compound	space group	system	functional	remark	CBM depth below vacuum [eV]	lab value
body-centered tetragonal ZnO	-	(100) slab, slab thickness = 5.5 Å	DFT-LDA	-	3.9	ZnO (P63mc): electron affinity 4.35 eV (approximate)
orthorhombic BaH₂	Pnma, No. 62	(001) slab, slab thickness = 7.8 Å	DFT (PBE)	-	1.0	-
Sb2SeTe2	R3m	sheet, 3 layers	PBE+D3(BJ)	doubtful	5.1	-
cubic BP	-	(110) slab, slab thickness = 11.3 Å	DFT (PBE)	-	5.3	-
AlVC2	R3m	(11-20) surface, 9.8 Å film	DFT-LDA	-	4.1	-
trigonal AlGa₂As₃	P3m1, No. 156	(112̄0) slab, slab thickness = 8.0 Å	r2SCAN meta-GGA	-	4.0	-
GaS	R-3m	sheet, 4 layers	HSE06@PBE	-	3.6	-
orthorhombic BiPO₄	Cmcm, No. 63	(001) slab, slab thickness = 10.8 Å	MS2	-	3.3	-
ordered BiSbSe₁.₅Te₁.₅	-	neutral missing selenium atom (site 2 of 3) in a sheet, 20 atoms per supercell	DFT-LDA	doubtful	4.6	-
CdP2SnS6	R-3	sheet, 3 layers	r2SCAN meta-GGA	-	3.9	-
GaAlO₃	-	film, in (100) orientation,, ~12 Å thick, indexed on the ordered crystal's axes, outermost Al replaced by In	DFT (PBE)	-	4.3	-
ScAlN2	Pna21	(010) surface, 10.3 Å film	HSE06 hybrid DFT	-	1.7	-
GeBiSbTe4	R3m	sheet, 1 layer	rev-vdW-DF2	doubtful	5.0	-
monoclinic YLuCl₆	C2, No. 5	2D form, 2 ML	vdW-DF-cx	-	3.3	-
HgTe	-	(110) film, about 12 Å thick	HSE06@PBE	-	4.2	-
orthorhombic Sn₃ZnO₄	Pmm2, No. 25	2D form, 2 ML	DFT-LDA	doubtful	3.1	-